formula & system & theory & remark & integrated absorption intensity A gained per cell, as for one IR line of equal height [km/mol] \\
\hline
Si(100)-(2×1), with one H on each dimer atom & gain peak (mostly the antisymmetric deformation of CH3 bonded to Al) in the infrared difference spectrum (after less before, reacting groups only, field normal to the surface, 20 cm-1 line width) of the step Si-H* + AlMe3 → Si-AlMe2* + CH4, 1.2 nm² cell & r²SCAN+rVV10 & not checked against measurements; this method's intensities are noisy on Si and Ge, and weak ones by twofold or more; the product may have lower forms & 5.7 \\
bare α-quartz SiO2(0001), closed by siloxane bridges & gain peak (mostly the rock of CH3 bonded to C) in the infrared difference spectrum (after less before, reacting groups only, field normal to the surface, 20 cm-1 line width) of the step Hf(NEtMe)4 → Hf(NEtMe)3* + NEtMe*, 1.4 nm² cell & r²SCAN+rVV10 & not checked against measurements; the product may have lower forms & 2.6 \\
hydroxylated α-Al$_2$O$_3$(0001) with a bridging OH density of 15.3 nm⁻² & gain peak (mostly the O-H stretch of hydrogen-bonded OH bonded to two Al and Mo; the lower in wavenumber of 2 such) in the infrared difference spectrum (after less before, reacting groups only, field normal to the surface, 20 cm-1 line width) of the step O-H* + MoOCl4 → O-MoOCl3* + HCl, 1.4 nm² cell & r²SCAN+rVV10 & not checked against measurements; the product may have lower forms & 2.8 \\
NH$_2$/NH-terminated β-Si$_3$N$_4$(0001) (6.0 NH$_2$ nm⁻², 6.0 NH nm⁻²) & gain peak (mostly the Si-H stretch of SiH3 bonded to N; the lower in wavenumber of 2 such) in the infrared difference spectrum (after less before, reacting groups only, field normal to the surface, 20 cm-1 line width) of the step N-H* + SiH3(NiPr2) → N-SiH3* + HNiPr2, 1.5 nm² cell & r²SCAN+rVV10 & not checked against measurements; the product may have lower forms & 8.6 \\